Simulation summary

| Formula | Symmetry | Case | Functional | Remark | Result |
|---|---|---|---|---|---|
| La5C2I9 | Iba2 | gap: HSE06, wavelength: 589, thickness: 500 | r2SCAN+rVV10 with independent particles and HSE06's gap, where absorption reaches 1 per μm | by direct transitions alone, 0.05 eV above the indirect gap | photon energy at which absorption reaches 1 per μm 1.94 eV |
| tetragonal CoMnSi2N4 | I-4, #82 | - | r²SCAN | - | net moment 0.25 μB per atom |